DFT results

Compound  Space group  System  observed  Method  Remark  Calculated band gap [eV]
Co-Cu compound CoCu  Pmma  at a pressure of 20 GPa  -  DFT (LDA)  -  0.00
titanium tungsten carbide (Ti2W2C3)  R-3m  -  -  DFT-HSE06  -  0.00
sodium selenide (Na2Se5)  C2/m  [001], [010] shear strain component = +1.5%  -  GW (G₀W₀@HSE06)  -  1.47
Fe-Co-Pt compound Fe5Co4Pt  P4/mmm  -  -  DFT-r2SCAN  -  0.00
BaSrPb2Zn2N4  Amm2  -  -  revTPSS  -  0.35
CsMg3ZnPAs2  Pmm2  -1.5% equibiaxial strain in (010)  -  QSGW  -  1.95
Cu2HPTe4  P1  -  -  DFT (LDA)  doubtful  0.00
BaSr2CaMg4Co4Ga8  I4/mmm  -  -  HSEsol  -  0.00
monoclinic Pt3Si  -  -1.5% equibiaxial strain in (001)  -  DFT-HSE06  -  0.00
zirconium titanium platinum selenide (Zr2TiPtSe8)  P2/m  at a pressure of 1 GPa  -  HSE06+D3(BJ)  doubtful  0.28
yttrium vanadium selenide (YVSe4)  I4_1/a  -  -  WC  -  0.18
lanthanum nickel tin oxide (La2NiSnO6)  P4/mmm  -  -  HSEsol  -  1.73
NaBaTiBiO6  F-43m  -  -  DFT-PBEsol  -  0.77
niobia (Nb2O5)  P-1  at a pressure of 4 GPa  Nb2O5 (amorphous) at ambient pressure: band gap = 3.4 eV  GW (G₀W₀@HSE06)  -  4.52
copper tungsten sulfide (CuWS4)  P2/c  at a pressure of 4 GPa  -  WC  -  0.00
Zn-Sc-Bi compound ZnScBi  P4/nmm  -  -  DFT-HSE06  -  0.00
strontium palladium oxide (SrPdO3)  P6_3/mmc  in the unit cell of BaPdO3  -  DFT-r2SCAN  -  1.74
C16H8Br8GaS4Se8  C2/c  +1% axial strain in the [001] direction  -  HISS  -  0.00
URuB4  Cmmm  +3% uniaxial strain along [001], other dimensions held  -  rev-vdW-DF2  -  0.00
La-Sn compound La5Sn4  C2/m  -  -  DFT-r2SCAN  -  0.00
IrSbP  P21/c  +1.6% biaxial strain in the (001) plane, other dimensions held  -  mBJ  -  1.13
Pt-Cd compound PtCd3  I4/mmm  -  -  BLYP  -  0.00
Zr2Sn  P63/mmc  -  -  DFT-HSE06  -  0.00
NbSTe  Cm  at 3 GPa  -  DFT-HSE06  -  0.00
Rh4P4Se3S  R3  -  -  GW (G₀W₀@PBEsol)  -  1.86
L21 GdAg2In  -  [110], [001] shear strain component = +4.5%  -  DFT-HSE06  -  0.00
Ir-Mn compound IrMn7  Fm-3m  uniaxial ε_[001] = +1%, ε_⊥ = 0  -  DFT-PBEsol  -  0.00
CrRhPtPd  P4mm  +3% biaxial strain in the (100) plane  -  DFT-HSE06  -  0.00
MgHg2STe2  Cm  at a pressure of 2 GPa  -  RS-DDH  -  0.88
lanthanum copper germanide (LaCuGe)  P-6m2  -0.75% equibiaxial strain in (0001)  -  WC  -  0.00
C12H36Cl12O6S6Tc3  P-1  -  -  DFT-r2SCAN  -  1.93
copper bismuth oxide (CuBi3O6)  P2/m  -  -  B3LYP  -  1.88